Simulation summary

Bi2Sb2Se3Te3 (Cm), sheet, 2 layers by vdW-DF-C09 → calculated minimum direct band gap 0.495 eV
MoRu<sub>2</sub>Ir<sub>2</sub>Al<sub>4</sub> (P3m1, #156) by r²SCAN → density of electronic states g(E) within roughly 0.4 eV on either side of the Fermi level 0.691 states/eV per atom